DFT results

r2SCAN predicts that Ba2 Cu2 Se5 Th1 (C2/m, no. 12) has a shear modulus of 25 GPa and a Young's modulus of 64 GPa.
PBEsol predicts that Al8 Mo11 N24 Re1 (Amm2, no. 38) has a shear modulus of 197 GPa and a Young's modulus of 480 GPa.
r2SCAN predicts that Ga7 Ir8 Mg1 (Pm-3m, no. 221) has a shear modulus of 97 GPa and a Young's modulus of 257 GPa.
r2SCAN predicts that Au1 S2 Y1 (R-3m, no. 166) has a shear modulus of 10 GPa and a Young's modulus of 29 GPa.
r2SCAN predicts that Na7Bi3Nb4O21 (R3) has a shear modulus of 37 GPa and a Young's modulus of 95 GPa.
r2SCAN+rVV10 predicts that PtRuTe4 (P21/c) has a shear modulus of 53 GPa and a Young's modulus of 137 GPa.
r2SCAN+rVV10 predicts that Na8 S31 Ti8 (P1, no. 1) has a shear modulus of 16 GPa and a Young's modulus of 41 GPa.
r2SCAN predicts that Pd2 Y3 (R-3, no. 148) has a shear modulus of 9 GPa and a Young's modulus of 26 GPa.
r2SCAN predicts that Ge1 La1 Ru1 (I4/mmm, no. 139) has a shear modulus of 39 GPa and a Young's modulus of 99 GPa.
r2SCAN gives Hf3 Pd3 Sb4 (I-43d, no. 220) a shear modulus of 50 GPa and a Young's modulus of 133 GPa.
r2SCAN+rVV10 gives Ga1 Ge2 Te1 (P-3m1, no. 164) a shear modulus of 26 GPa and a Young's modulus of 64 GPa.
r2SCAN+U predicts that Co2 Mn3 O9 (P-1, no. 2) has a shear modulus of 134 GPa and a Young's modulus of 332 GPa.
r2SCAN+rVV10 gives Ba3 H2 O6 Si2 (Pmn21, no. 31) a shear modulus of 12 GPa and a Young's modulus of 32 GPa.
r2SCAN gives Ga1 N3 Zn3 (R3m, no. 160) a shear modulus of 75 GPa and a Young's modulus of 194 GPa.
r2SCAN predicts that Sc3HfN (P3m1) has a shear modulus of 53 GPa and a Young's modulus of 132 GPa.
r2SCAN+rVV10 predicts that Ge1 Ni2 Se1 (Pmma, no. 51) has a shear modulus of 48 GPa and a Young's modulus of 128 GPa.